Computed values

crystal & symmetry & method & result \\
\hline
MnOHCl & P6$_{3}$mc & r2SCAN+U+rVV10 & computed direct gap E$_{g}$^dir 3.65 eV \\
Li3Ni4Al3O10 & Pm & r2SCAN+U & average volume per atom 8.7 Å^3/atom \\
SnYTlS$_{3}$ & P3m1 & r²SCAN & magnetic moment per atom 0.00 μ_B/atom \\
Al$_{3}$LuC$_{3}$ & P6$_{3}$/mmc & r²SCAN & theoretical density 5.72 g/cc; E$_{compound}$ − E$_{competing}$ phases -86 meV atom⁻¹; crystal binding energy relative to isolated atoms 5.89 eV/atom \\
K2PtI4Cl2 & I4/mmm & HSE06 & computed band-gap energy 1.19 eV \\
wurtzite MnTe & P6$_{3}$mc & r2SCAN+rVV10 & magnetic moment per atom 0.00 μ_B/atom \\
NaLi5B2N4 & Cmmm & r²SCAN & ΔH$_{f}$ -0.89 eV/atom \\
CrAlLi$_{2}$O$_{4}$ & P2/m & PBEsol+U+V (U and V by linear response) & largest atomic magnetic moment from PBEsol+U+V 2.46 μ_B \\